GeSSe, ultrathin sheet, +1.2% in-plane uniaxial strain perpendicular to the shortest lattice vector | DFT-PBE | strain energy Es: 1.081 meV per atom | uniaxial stress (tension positive): 0.825 N/m
ordered Sc0.25Al0.75N (space group P3m1, no. 156), at a pressure of 16 GPa | DFT (LDA) | calculated band-gap energy: 2.93 eV